With DFT (r2SCAN), we obtain for Y3Al2 (space group P4_2/mnm) a rms displacement along one axis at 298 K (Y) of 0.093 Å and a rms displacement along one axis at 298 K (Al) of 0.096 Å.

With DFT (r2SCAN), we obtain for Sr3PbF8 (space group I4/mmm) a rms displacement along one axis at 298 K (Sr) of 0.085 Å, a rms displacement along one axis at 298 K (Pb) of 0.090 Å and a rms displacement along one axis at 298 K (F) of 0.107 Å.

Calculations on NiPS3 (space group C2/m) with r2SCAN+rVV10 yield a rms displacement along one axis at 298 K (Ni) of 0.096 Å, a rms displacement along one axis at 298 K (P) of 0.084 Å and a rms displacement along one axis at 298 K (S) of 0.093 Å.

Calculations on Fr3V2Br9 (space group P6_3/mmc) with r2SCAN+U+rVV10 yield a rms displacement along one axis at 298 K (Fr) of 0.161 Å, a rms displacement along one axis at 298 K (V) of 0.133 Å and a rms displacement along one axis at 298 K (Br) of 0.152 Å.

With r2SCAN+rVV10, we obtain for BaCa4Te5 (space group C2/m) a rms displacement along one axis at 298 K (Ba) of 0.104 Å, a rms displacement along one axis at 298 K (Ca) of 0.112 Å and a rms displacement along one axis at 298 K (Te) of 0.103 Å.

Calculations on α-FeSO4 (space group Cmcm) with r2SCAN+U yield a rms displacement along one axis at 298 K (Fe) of 0.085 Å, a rms displacement along one axis at 298 K (S) of 0.073 Å and a rms displacement along one axis at 298 K (O) of 0.096 Å.

With DFT (r2SCAN), we obtain for La4NS3Cl3 (space group P6_3mc) a rms displacement along one axis at 298 K (La) of 0.104 Å, a rms displacement along one axis at 298 K (N) of 0.091 Å, a rms displacement along one axis at 298 K (S) of 0.111 Å and a rms displacement along one axis at 298 K (Cl) of 0.134 Å.

With DFT (r2SCAN), we obtain for NaBaAlS3 (space group Pnma) a rms displacement along one axis at 298 K (Na) of 0.175 Å, a rms displacement along one axis at 298 K (Ba) of 0.111 Å, a rms displacement along one axis at 298 K (Al) of 0.105 Å and a rms displacement along one axis at 298 K (S) of 0.116 Å.

Calculations on YBO3 (space group R-3c) with DFT (r2SCAN) yield a rms displacement along one axis at 298 K (Y) of 0.076 Å, a rms displacement along one axis at 298 K (B) of 0.077 Å and a rms displacement along one axis at 298 K (O) of 0.094 Å.

Calculations on CsAlBP2O8(OH) (space group P2_1/c) with DFT (r2SCAN) yield a rms displacement along one axis at 298 K (Cs) of 0.119 Å, a rms displacement along one axis at 298 K (Al) of 0.071 Å, a rms displacement along one axis at 298 K (H) of 0.177 Å, a rms displacement along one axis at 298 K (B) of 0.076 Å, a rms displacement along one axis at 298 K (P) of 0.067 Å and a rms displacement along one axis at 298 K (O) of 0.091 Å.

Calculations on CaMn(SeO4)2 (space group I-4m2) with r2SCAN+U yield a rms displacement along one axis at 298 K (Ca) of 0.088 Å, a rms displacement along one axis at 298 K (Mn) of 0.111 Å, a rms displacement along one axis at 298 K (Se) of 0.082 Å and a rms displacement along one axis at 298 K (O) of 0.120 Å.

With DFT (r2SCAN), we obtain for BaGa4O7 (space group P6_3/m) a rms displacement along one axis at 298 K (Ba) of 0.083 Å, a rms displacement along one axis at 298 K (Ga) of 0.063 Å and a rms displacement along one axis at 298 K (O) of 0.079 Å.